We ran r2SCAN+rVV10 on the band of the bend of OH bonded to Si (mixed with the motion of the slab's own bonds; the lower in wavenumber of 2 such; one mode per cell) at the reacting site after the step Ru(chd)(CO)3 → Ru(chd)(CO)2* + CO (chd = 1,3-cyclohexadiene) on α-cristobalite SiO2(101) with 4.9 single silanols per nm² (1.6 nm² cell) (remark: such values missed their lab check in r2SCAN+rVV10; the product may have lower forms) and found that its harm. freq. is 861 1/cm.